Simulation summary

clean Si(001)-(2×1) apart from the reaction site, reaction H* + H* → H2(g) (recombinative desorption) at facing atoms of two dimer rows (Si-H and Si-H), 2.36 nm² surface cell by transition-state theory on r2SCAN+rVV10 (remark: this method missed its lab check on barriers; a bare dimer is flat rather than buckled in some state; a spin crossing wasn't calculated; a state with two lone dangling bonds may have a lower, spin-polarized form; its electronic state is in doubt) -> log10 of k in 1/s for the activated step at a temperature of 400 °C -4.8, log10 of k in 1/s for the activated step at a temperature of 600 °C -0.6, log10 of k in 1/s for the activated step at a temperature of 800 °C 2.0, log10 of k in 1/s for the activated step at a temperature of 1000 °C 3.8
pseudomorphic Mg overlayer on clean TaC(100), 2 monolayers by r2SCAN+rVV10 -> workfunction 3.62 eV, shortest distance between the first layer and substrate C atoms 2.22 Å, unsigned Hirshfeld spin moment per atom in the outermost layer 0.00 μB